First-principles data

1. monoclinic HfO2, Sc-on-Hf substitution paired with an Y-on-Hf substitution, charge -1, spin 1/2, about C1 symmetry, nucleus: Sc with 7 O at 2.06 to 2.26 Å, part of the defect, 2.15 Å from the atom with the most spin: r2SCAN on HSE06 geometries (remark: this charge is never the stable one) spin density integrated over the atom's Voronoi cell -0.012 electrons
2. 4H-SiC, B-on-C substitution paired with an interstitial F atom, 4H polytype, charge -1, spin 1/2, on the quasi-cubic site of C, about Cs symmetry, nucleus: Si with 3 C at 1.87 to 1.90 Å and 1 B at 1.91 Å, 1.91 Å from the atom with the most spin: DD-PBE0 on HSE06 geometries (remark: this charge is never the stable one) spin density integrated over the atom's Voronoi cell 0.045 electrons
3. hexagonal La2O3, N-on-O substitution paired with an interstitial H atom, charge +1, spin 1/2, on the O site with 6 La at a mean 2.73 Å, about C1 symmetry, nucleus: La with 6 O at 2.28 to 2.69 Å, 1 H at 2.52 Å and 1 N at 2.91 Å, 2.91 Å from the atom with the most spin: r2SCAN on HSE06 geometries (remark: this charge is never the stable one) spin density integrated over the atom's Voronoi cell 0.005 electrons
4. zinc blende GaAs (F-43m), interstitial Ti atom, charge +1, spin 3/2, about Td symmetry, nucleus: Ga with 4 As at 2.45 to 2.46 Å, 6.21 Å from the atom with the most spin, mean of 12 alike: DD-PBE0 on HSE06 geometries spin density integrated over the atom's Voronoi cell 0.002 electrons
5. wurtzite GaN, Cd-on-Ga substitution paired with a Zn-on-Ga substitution, charge 0, spin 1, about C1 symmetry, nucleus: Cd with 4 N at 2.12 to 2.23 Å, part of the defect, 2.17 Å from the atom with the most spin: PBEsol on HSE06 geometries spin density integrated over the atom's Voronoi cell 0.065 electrons
6. zinc-blende GaP (F-43m), Mg on Ga's site next to O on P's site, charge -1, spin 1/2, about Cs symmetry, nucleus: P with 4 Ga at 2.35 to 2.37 Å, 2.36 Å from the atom with the most spin, mean of 2 alike: hybrid DFT (HSE06) spin density integrated over the atom's Voronoi cell 0.066 electrons, s-orbital spin population in the atom's PAW sphere 0.006 electrons, p-orbital spin population in the atom's PAW sphere 0.023 electrons, atomic d spin population ρ_d (PAW sphere) 0.005 electrons
7. diamond cubic Si (Fd-3m), substitutional In impurity paired with a substitutional Te impurity, charge 0, spin 1/2, about C3v symmetry, nucleus: Si with 4 Si at 2.36 Å, 4.48 Å from the atom with the most spin, mean of 3 alike: r2SCAN on HSE06 geometries (remark: the cell is far too small for this state) spin density integrated over the atom's Voronoi cell 0.003 electrons
8. rock salt MgO, Cr-on-Mg substitution, charge 0, spin 2, about D4h symmetry, nucleus: Cr with 6 O at 2.07 to 2.20 Å, part of the defect and with the most spin: r2SCAN on HSE06 geometries spin density integrated over the atom's Voronoi cell 3.638 electrons
9. cubic Y2O3 (Ia-3), Si-on-Y substitution paired with a Si-on-Y substitution, charge +1, spin 1/2, on the Y site with 6 O at a mean 2.28 Å and the Y site with 6 O at a mean 2.28 Å, about C1 symmetry, nucleus: Y with 6 O at 2.25 to 2.81 Å, 3.82 Å from the atom with the most spin: hybrid DFT (HSE06) (remark: this charge is never the stable one) spin density integrated over the atom's Voronoi cell 0.209 electrons, s-orbital spin population in the atom's PAW sphere 0.014 electrons, p-orbital spin population in the atom's PAW sphere 0.041 electrons, atomic d spin population ρ_d (PAW sphere) 0.087 electrons, f-projected spin magnetization within the atom's PAW sphere 0.003 electrons
10. alpha-Ge, substitutional Au impurity, at the measured lattice, charge -2, spin 1/2, about Cs symmetry, nucleus: Au with 4 Ge at 2.42 to 2.45 Å, part of the defect, 2.45 Å from the atom with the most spin: DD-PBE0 on HSE06 geometries (remark: sensitive to the k-mesh) spin density integrated over the atom's Voronoi cell 0.152 electrons
11. monoclinic ZrO2 (P21/c), Ge on Zr's site next to a vacancy of O, charge -1, spin 1/2, on the O site with 3 Zr at a mean 2.09 Å, about C1 symmetry, nucleus: Zr with 6 O at 2.04 to 2.28 Å, 2.89 Å from the atom with the most spin: PBEsol on HSE06 geometries spin density integrated over the atom's Voronoi cell 0.165 electrons
12. hafnon (HfSiO4), B-on-Si substitution paired with a F-on-O substitution, charge -1, spin 1/2, about Cs symmetry, nucleus: B with 3 O at 1.44 to 1.46 Å, part of the defect and with the most spin: hybrid DFT (HSE06) (remark: this charge is never the stable one) spin density integrated over the atom's Voronoi cell 0.409 electrons, s-orbital spin population in the atom's PAW sphere 0.041 electrons, p-orbital spin population in the atom's PAW sphere 0.180 electrons